Computed values

Compound, Space group, System, Theory, Result
CdHgSSe, P3m1, "(11-20) surface, 6.5 Å film", DFT-PBE, electron affinity 4.34 eV
rhombohedral Ti2Si3C5, R3m, "neutral V_Ti (site 1 of 2), 40-atom cell", DFT (r2SCAN), calculated gap between filled and empty levels 0.323 eV